DFT results

[r2SCAN+rVV10] MgBeSnPbP4 in #82 (remark: doubtful: it includes the strain energy of another functional's geometry): energy of mixing from MgBeSn2P4 and MgBePb2P4 in the I-4 structure = 6.548 meV/atom